Calculated properties

At the vdW-DF level, the (100) surface plane of orthorhombic TiNbO4 (space group No. 65) (d_slab = 13.2 Å) shows a computed electronic band gap of 0.00 eV.

At the GGA-PBEsol level, trigonal InGa4AlSb6 (space group No. 156) shows a lattice constant a of 4.379 Å and a length of lattice vector c of 21.50 Å.

According to GGA-PBEsol, the (110) surface plane of B3 TiC (d_slab = 6.7 Å) (remark: doubtful: it includes the strain energy of another functional's geometry) has a γ_surf of 2.04 J/m². Experimentally, TiC (Fm-3m) has a mean surface energy of 1.19 J/m² (face).

According to DFT-LDA, the (001) surface of YInN2 (space group I41/amd) (11.6 Å film) (remark: doubtful: it includes the strain energy of another functional's geometry) has a γ_surf of 1.27 J/m².

At the GGA-PBEsol level, the (11-20) surface plane of hexagonal SrLa (space group No. 187) (d_slab = 11.6 Å) shows a N(E) within ~0.2 eV of E_F of 1.905 states/eV per atom.

According to GGA-PBE, a neutral Sc vacancy in ScAlO3 (space group R3c) (40-atom cell) has an average outward displacement of the defect's nearest neighbors of 0.175 Å and a maximum host-atom displacement of 0.219 Å.

According to GGA-PBE, orthorhombic RuIrCo (space group No. 44) has a computed electronic band gap of 0.00 eV.

According to SevenNet-l3i5 (machine-learned potential), the (11-20) surface of CoNiSi4 (space group R-3m) (5.6 Å film) has a γ_surf of 1.49 J/m².

According to PW91, rhombohedral CoSnO3 (space group No. 155) has a largest local spin magnetic moment μ_spin of 2.535 μ_B.

At the DFT-LDA level, monoclinic Mo4S3Te5 (space group No. 6) shows a directionally averaged hole effective mass (harmonic mean) of 1.784 mₑ.

According to MACE-MPA-0+D3(BJ) (machine-learned potential), neutral Ta_Mo (site 2 of 2) in orthorhombic TaMo2ReS8 (space group No. 25) (24-atom supercell, elemental reference states) has an E_f of -0.65 eV.

According to DFT-LDA, Mg_Al in 2H-AlN (1/18 substitution) (remark: doubtful: it includes the strain energy of another functional's geometry) has a substitution energy of 3.85 eV.